DFT results

At the r2SCAN+rVV10 with HSE06 band edges level, nickel in an interstitial position in trigonal Te (remark: an unsure finite-size correction; a lower state may be missing; spin-orbit coupling matters here, and is left out; less sure for a partly filled d or f shell; this method missed its lab check) shows a (+1/0) thermodynamic transition level above the valence band edge of 0.14 eV and a donor ionization energy (+1/0) of 0.47 eV. At the r2SCAN+rVV10 level, In- and Nb-codoped o-HfO2 (Pca2₁), In at 12.5% and Nb at 12.5% of the cation sublattice (stress-free, one quasi-random Hf24In4Nb4O64 cell, uniform polarization reversal with the polar and spacer layers swapping roles) (remark: this method missed its lab check; real films switch at far lower fields) shows a forward-switching intrinsic E_c, from the steepest gradient of the energy–polarization path of 12.1 MV/cm and an intrinsic E_c from the steepest slope of the path (backward) of 12.5 MV/cm. According to ωB97M-V/C-PCM//B3LYP-D4, aqueous Ge–Ge hydrolysis of the germanium model cluster Ge(OH)3–GeH3 (3 further explicit waters, in pure water, associative path) (remark: this method missed its lab check; in ωB97M-V/SMD it lies below a neighboring minimum, so is no barrier from that side) has a free energy of TS1 with respect to the isolated reactants at 25 °C (Ge–O formation with 2 H transfers) of 88.3 kJ mol⁻¹. According to optB88-vdW//rev-vdW-DF2, isomerization of the cyclic adsorbate cyclo[C(C)CCC(C)CHCH]* to ring-opened CCCHCHC(C)CC* on Ru(10-15) (remark: not checked against measurements) has a reaction energy at infinite separation of the adsorbed species of -0.65 eV. At the scalar-relativistic Hartree-Fock level, a pair of neutral In and W atoms in vacuum (lowest electronic state found, spin-unrestricted) (remark: unlike r2SCAN's) shows a net number of unpaired spins at a separation of 0.7 Å of 3, a net number of unpaired spins at a separation of 0.8 Å of 3, a net number of unpaired spins at a separation of 0.9 Å of 3, a net number of unpaired spins at a separation of 1.8 Å of 5, a net number of unpaired spins at a separation of 2.2 Å of 7 and a net number of unpaired spins at a separation of 2.4 Å of 7. At the scalar-relativistic r2SCAN level, an isolated pair of neutral F and Mg atoms (lowest electronic state found, spin-unrestricted) shows an expectation value of S² at a separation of 0.1 Å of 3.75, an expectation value of S² at a separation of 0.15 Å of 0.75, an expectation value of S² at a separation of 0.2 Å of 0.76, an expectation value of S² at a separation of 0.25 Å of 0.77, an expectation value of S² at a separation of 0.3 Å of 3.75 and an expectation value of S² at a separation of 0.35 Å of 3.75. According to LAK ΔSCF on r2SCAN geometries, a Zn atom (neighbours O at 1.91, 1.96, 2.00 and 2.29 Å; nearest metal Zn at 2.97 Å; 1.93 Å from the defect) at an O vacancy (charge +2; the missing O was bonded to 1 Ga and 2 Zn; nearest metals Zn at 1.9 Å, Zn at 2.0 Å, Ga at 2.2 Å, Zn at 3.3 Å and Ga at 3.5 Å) in amorphous InGaZnO4 of low density (5.24 g/cm³) (remark: not checked against measurements; a learned potential made the glass; without the cell's charged background, about 0.2 eV higher per unit of positive charge) has a XPS chemical shift ΔE_b of the Zn 2p level relative to its mean in the defect-free film of 0.57 eV. At the r2SCAN+rVV10 level, tetragonal (P42/nmc) Hf0.5Zr0.5O2 doped with 25 at.% Ce (cation basis) (stress-free, one quasi-random Hf12Zr12Ce8O64 cell) (remark: not checked against measurements; the tetragonal cell is distorted, and is tetragonal only on average) shows an arithmetic mean of the Voigt and Reuss bulk moduli of 119 GPa and a Hill average of the shear modulus, μ_H of 46 GPa. At the LAK on r2SCAN geometries level, an In atom (with a share of the trapped electrons; neighbours O at 2.08, 2.13, 2.20 and 2.24 Å; nearest metal Zn at 2.85 Å; 2.09 Å from the defect) at an O vacancy (charge 0; the missing O was bonded to 3 In; nearest metals In at 2.0 Å, In at 2.1 Å, In at 2.3 Å, In at 2.9 Å and Zn at 3.2 Å) in amorphous phase of In-Ga-Zn-O with 10:1:1 cation stoichiometry (remark: such values missed their lab check, which had only other elements; a learned potential made the glass; it may ionize in a larger cell) shows a ¹¹⁵In quadrupole coupling C_Q (eQV_zz/h) of -90 MHz and an EFG asymmetry parameter η of 0.37. According to ωB97M-V//ωB97X-D3(BJ), the gas-phase DEA reaction AsHI + e⁻ → AsH + I⁻ (remark: not checked against measurements) has a thermochemical threshold at 0 K of -0.95 eV. At the HSE06 on r2SCAN geometries level, an O atom (bonded to 3 In and 1 Ga; 2.95 Å from the defect) at an O vacancy (charge 0; the missing O was bonded to 2 In and 1 Ga; nearest metals Ga at 1.6 Å, In at 2.0 Å, In at 2.2 Å, Ga at 3.0 Å and In at 3.5 Å) in indium gallium oxide (amorphous, 3 In per 1 Ga) (remark: such values missed their lab check; a learned potential made the glass) shows a ¹⁷O quadrupolar coupling constant C_Q of 1.17 MHz. At the harmonic transition-state theory on optB88-vdW//rev-vdW-DF2 level, the reaction CH3NCH2* → CH3NCH* + H* on Mo(110) (remark: the same calculation in rev-vdW-DF2 missed its lab check on barriers) shows a lg(k_fwd/s⁻¹) at 200 °C of 10.4, a lg(k_fwd/s⁻¹) at 300 °C of 10.9, a lg(k_fwd/s⁻¹) at 400 °C of 11.3, a log10(k_rev/s⁻¹) at 300 °C, per site at unit coverages of 4.5 and a common logarithm of the reaction probability per molecule striking the surface from the gas at 300 °C of 0.0.